Simulation summary

thorium platinum germanide (ThPt4Ge12) (Im-3, cubic) by DFT-r2SCAN => unscreened Drude ħω_p 3.50 eV, lowest plasmon energy 17.37 eV, opaque-surface solar absorptance α_sol 42 %, daylight transmittance of a 10 nm film 20 %, average interband dielectric loss factor ε″ over the 800–2500 nm band 40
Mg2Ag5Sn (I4/mmm) by DFT-r2SCAN => unscreened Drude ħω_p 6.84 eV, unscreened plasma energy (minimum over polarisation directions) 6.65 eV, lowest plasmon energy 8.72 eV, LSPR quality factor −ε′/ε″ (λ = 633 nm) 1.9, opaque-surface solar absorptance α_sol 17 %, daylight transmittance of a 10 nm film 30 %
dysprosium ruthenium boride (DyRuB2) (Pnma, orthorhombic) by DFT-r2SCAN => unscreened Drude ħω_p 2.32 eV, unscreened plasma energy (minimum over polarisation directions) 2.20 eV, lowest plasmon energy 19.28 eV, opaque-surface solar absorptance α_sol 50 %, daylight transmittance of a 10 nm film 24 %, width of the photon-energy range with hyperbolic dispersion 0.00 eV
intermetallic MgRhBi (F-43m, cubic) by DFT-r2SCAN => unscreened Drude ħω_p 6.21 eV, lowest plasmon energy 2.79 eV, width Δ(ħω) of the transparency band above the plasmon 0.00 eV, LSPR quality factor −ε′/ε″ (λ = 633 nm) 0.26, opaque-surface solar absorptance α_sol 37 %, daylight transmittance of a 10 nm film 42 %